According to r2SCAN, the (001) facet of monoclinic Ta6Nb5 in C2/m (slab thickness = 12.4 Å) has a near-Fermi-level density of states (DOS, window half-width ≈ 0.2 eV) of 1.280 states/eV per atom. At the SCAN level, the (100) facet of orthorhombic SrMgGe in Pnma (slab thickness = 11.6 Å) (remark: doubtful: it includes the strain energy of another functional's geometry) shows a surface energy of 1.13 J m-2. At the HISS level, tetragonal VRh2Ga in I4/mmm shows a near-Fermi-level density of states (DOS, window half-width ≈ 0.2 eV) of 0.248 states/eV per atom, a spin polarization P close to the Fermi level of 2.32 % and a maximum local spin moment of 1.642 μB. According to r2SCAN, Be substituting for Li in LiZrPdAl in F-43m (1 in 8) has a substitution energy of 0.74 eV.